Calculated properties

* surface-fluorinated rutile-type SnO2(110) with an areal F density of 9.3 nm⁻², reaction Sn* + 4 F* + 2 THF(g) → Sn vacancy + SnF4(THF)2(g) at a top Sn atom (originally bonded to 5 O and 1 F), 1.29 nm² cell: HSE06-D3(BJ)//r2SCAN+rVV10 (remark: not checked against measurements; sensitive to the slab's thickness) energy change of the overall reaction per etched atom 3.88 eV
* α-cristobalite SiO2(101) with 4.9 single silanols per nm², reaction O-InMe2* + tBuOH → O-InMe(OtBu)* + CH4 (co-reactant's ligand exchange; following O-H* + InMe3 → O-InMe2* + CH4; the grafted In is bonded to one O and one OH of the surface), 1.63 nm² cell: HSE06-D3(BJ)//r2SCAN+rVV10 with a ωB97M-V cluster correction (remark: not checked against measurements) initial-state adsorption energy ΔE_ads (negative if energetically favourable) -1.03 eV, reaction energy from separated reactants to separated products -1.06 eV, net energy change for adsorption plus surface reaction, starting from separated reactants and excluding product desorption -1.23 eV, desorption energy E_des of the gaseous product 0.17 eV
* Ti-doped 2H-WSe2 (P63/mmc) with 4.17% of W sites substituted (6.7×10²⁰ cm⁻³), bulk layered crystal, periodic array of neutral dopants, at the undoped r2SCAN+rVV10 lattice, no spin-orbit coupling: r2SCAN on r2SCAN+rVV10 geometries (remark: not checked against measurements) ΔE_V on doping (host-core aligned) 0.151 eV, Bloch spectral weight of the VB edge 83 %, Ti-projected weight of the valence-band edge 6.3 %, VBM exchange splitting ΔE_ex (minority − majority) 0.061 eV, CBM energy of the doped crystal relative to the pristine CBM, after alignment at the host cores 0.056 eV, remaining spectral weight at the bottom of the conduction band 97 %
* hydroxyl-terminated monoclinic HfO2(-111) with 2.3 terminal and 2.3 bridged OH per nm², band of the Hf-O stretch of O bonded to Hf and Si (mixed with the bend of SiH bonded to Hf and two O; the lower in wavenumber of 2 such; one mode per cell) at the reacting site after the step O-H* + SiH3(NSi2H6) → O-SiH3* + disilazane, 1.3 nm² cell: r2SCAN+rVV10 (remark: not checked against measurements; the product may have lower forms; less sure, as it couples to atoms that were held) surface-normal component of the infrared intensity per cell 5.4 km/mol
* adsorbate-free Ta(110) surface, ordered monolayer of the thiol C11H24S (R-SH → RS* + ½ H2, R = undecyl), 3.72 molecules per nm², 2 per cell: BEEF-vdW on rev-vdW-DF2 geometries (remark: not checked against measurements) grafting energy per molecule from the vapour onto the ungrafted surface (favourable when negative) -3.22 eV, substrate work function before coating 5.01 eV
* amorphous Ga-Zn mixed oxide with a molar Ga-to-Zn ratio of 1:2, O atom (bonded to 2 Ga and 2 Zn; to 1 Ga and 3 Zn without the defect; 3.72 Å from the defect) at an O vacancy (charge +2; the missing O was bonded to 1 Ga and 3 Zn; nearest metals Zn at 2.1 Å, Zn at 2.3 Å, Zn at 2.5 Å, Ga at 3.1 Å and Zn at 3.3 Å): LAK on r2SCAN geometries (remark: such values missed their lab check; a learned potential made the glass; includes a lasting rearrangement of the glass) ¹⁷O quadrupolar coupling constant C_Q -3.23 MHz
* rutile MgF2 [P42/mnm], interstitial Ag, with the pure elements as reservoirs: r2SCAN with HSE06 band edges (remark: a lower state may be missing; the guest may have taken a host atom's site; not checked against measurements) defect formation energy at mid-gap 4.05 eV, lowest-formation-energy charge state at midgap 1 e
* wurtzite ZnO [P63mc, #186], defect pair of a S-for-O substitution and a N-for-O substitution, charge 0, spin 1/2, about Cs symmetry, nucleus: O with 4 Zn at 1.96 to 1.98 Å, 6.26 Å from the atom with the most spin, mean of 2 alike: PBEsol on HSE06 geometries isotropic hyperfine parameter a for ¹⁷O -1.73 MHz, axial component of the ¹⁷O hyperfine tensor, (A∥ − A_iso)/2 -2.20 MHz, oxygen-17 quadrupole coupling constant (QCC) -0.66 MHz, site spin magnetisation (Voronoi-cell integration) 0.013 electrons
* SiH3N(CH3)2(ads) → SiH2N(CH3)2(ads) + H(ads) on WSi2(112) (tetragonal, Si termination, Cl precoverage 8.0 nm⁻²), 1.24 nm² cell: harmonic transition-state theory on rev-vdW-DF2 (remark: this method missed its lab check on clean surfaces' barriers; the surface itself rearranges; the layer has a lower arrangement that the search missed; may include a further rebuilding of the surface; may be too fast, as any rise to the separated fragments isn't counted) log10 of the rate constant of the forward reaction in s⁻¹ at 200 °C -4.5, log10 of the rate constant of the forward reaction in s⁻¹ at 300 °C -1.7, log10 of the rate constant of the forward reaction in s⁻¹ at 400 °C 0.2
* bare Cu(111) slab, C atom (bonded to 3 H and Si; one of 2 alike) of intact adsorbed SiMe2(OMe)2, coverage 1.14 per nm²: r2SCAN on r2SCAN+rVV10 geometries (remark: the hole is probably overscreened in this small cell) Q_Bader of C (final state, incl. core-hole charge) -1.45 e, core-hole-induced increase in the adsorbate's Bader electron count (overestimates CT) 0.40
* 2H-AlN, defect pair of a Sc-for-Al substitution and a Li-for-Al substitution, charge -2, atom: Sc with 5 N at 1.96 to 2.85 Å, part of the defect: HSE06 ΔSCF on r2SCAN geometries (remark: such values missed their lab check, which had only other elements) Sc 2p core-level shift with respect to Sc_Al in the 0 charge state -1.29 eV
* dissociation of adsorbed CH3CH2I into adsorbed C2H5 and I on CO-precovered Ru(0001) (9.8 CO per nm²), 1.02 nm² cell: harmonic transition-state theory on RPBE//rev-vdW-DF2 (remark: the reactant is unbound in this method, so this means little) log10 of the rate constant of the forward reaction in s⁻¹ at 200 °C 1.8, log10 of the rate constant of the forward reaction in s⁻¹ at 300 °C 3.7, log10 of the rate constant of the forward reaction in s⁻¹ at 400 °C 5.0